| compound | symmetry | theory | mean atomic volume [Å³/atom] |
|---|---|---|---|
| ordered Ta0.5Nb0.5Al3 | C2/m | PET-OMat-S (machine-learned potential) | 16 |
| Ca2VTaO6 | P21/m | PBE+U | 12 |